{"compound": "TiTaNbC3", "space_group": "I4mm", "method": "MACE-MPA-0 (machine-learned potential)", "volume per atom [Å³/atom]": 11}
{"compound": "AlBP2", "space_group": "R3m, rhombohedral", "system": "+1% uniaxial strain along [11-20]", "method": "DFT (LDA)", "calculated band gap [eV]": 0.3}